Calculated properties

compound & system & functional & remark & molecular desorption activation energy from the local Arrhenius slope at 400 °C [eV] & log10 of the pre-exponential factor for molecular desorption in s⁻¹ at 400 °C & log10 of the rate constant for non-dissociative desorption in s⁻¹ at 250 °C & log10 of the rate constant for non-dissociative desorption in s⁻¹ at 400 °C & log10 of the rate constant for non-dissociative desorption in s⁻¹ at 550 °C \\
\hline
amorphous SiO2 with 4.1 OH per nm² & MoO2Cl2 adsorbed on a full inhibitor layer of tris(dimethylamino)(methyl)silane (bound by SiMe(NMe2)3 + H* → SiC5H15N2* + C2H7N; 1.4 per nm²), less one molecule per cell,, 1.45 nm² cell & transition-state theory on r2SCAN+rVV10 & not checked against measurements; one patch of a glass that a learned potential made; the slab has a lower form; with estimated vibrations & 0.90 & 18.2 & 9.5 & 11.5 & 12.7 \\